Simulation summary

- GeSiC2 (space group P3m1), P3m1 order with 25% unlike pairs: DFT-PBEsol a 3.159 Å, lattice parameter c 10.36 Å, crystal density 4.629 g/cm^3, mean distance to the closest neighbouring atom 1.917 Å
- ScIn3O6 (space group R3): DFT-PBEsol a 5.464 Å, lattice parameter c 14.50 Å, crystal density 6.449 g/cm^3, mean distance to the closest neighbouring atom 2.104 Å, shortest In–neighbor distance in the first coordination shell 2.127 Å, longest In bond length in the first coordination shell 2.273 Å
- Re2AgGa (space group P4/mmm), at 4 GPa: DFT-r2SCAN a 2.969 Å, lattice parameter c 6.660 Å, crystal density 15.55 g/cm^3, mean distance to the closest neighbouring atom 2.623 Å, shortest Ga–neighbor distance in the first coordination shell 2.561 Å, longest Ga bond length in the first coordination shell 2.561 Å
- ScBiAl2O6 (space group R3), -1.6% uniaxial strain along [1-100]: DFT-PBE a 5.218 Å, lattice parameter c 13.41 Å, crystal density 6.292 g/cm^3, mean distance to the closest neighbouring atom 1.963 Å, shortest O–neighbor distance in the first coordination shell 1.869 Å, longest O bond length in the first coordination shell 2.350 Å
- ZrTi2MoN4 (space group R3m), +2.4% biaxial strain in the (10-10) plane: DFT-PBEsol a 3.020 Å, lattice parameter c 30.67 Å, crystal density 6.821 g/cm^3, mean distance to the closest neighbouring atom 2.134 Å, shortest N–neighbor distance in the first coordination shell 2.098 Å, longest N bond length in the first coordination shell 2.267 Å
- ZrTiO4 (space group Cmmm), -1% biaxial strain in the (001) plane: DFT-PBE a 6.641 Å, length of lattice vector b 6.711 Å, lattice parameter c 3.154 Å, crystal density 4.797 g/cm^3, mean distance to the closest neighbouring atom 1.997 Å, shortest Ti–neighbor distance in the first coordination shell 1.957 Å [observed: unstrained ZrTiO4 (orthorhombic, Pbcn): density 5.15 g/cm³ (theoretical density from unit cell)]
- Sc4Al3N7 (space group Immm), -2.4% biaxial strain in the (001) plane: DFT-PBEsol a 2.950 Å, length of lattice vector b 4.262 Å, lattice parameter c 21.47 Å, crystal density 4.415 g/cm^3, mean distance to the closest neighbouring atom 2.079 Å, shortest Al–neighbor distance in the first coordination shell 2.008 Å
- PtCu3 (space group Pm-3m): DFT-PBE a 3.730 Å, crystal density 12.34 g/cm^3, mean distance to the closest neighbouring atom 2.638 Å [observed: a = 3.68 Å (cP4)]